Simulation summary

With PET-OMAD-S (machine-learned potential), we obtain for rhombohedral germanium telluride (shear strain of +0.75% between the [0001] and [1-100] directions) (remark: without LO-TO splitting) a highest zone-center phonon frequency of 108 cm⁻¹. When unstrained GeTe (rhombohedral, R3m) is measured, the highest zone-centre phonon is 140 cm⁻¹ (A1 mode, Raman).